Simulation summary

compound & space group & case & theory & remark & substitution energy [eV] \\
\hline
Pt7 Ti1 & C2/m, No. 12 & tantalum atom occupying a titanium lattice site, 1 in every 4 substituted & r²SCAN+SOC & doubtful: it includes the strain energy of another functional's geometry & 0.59 \\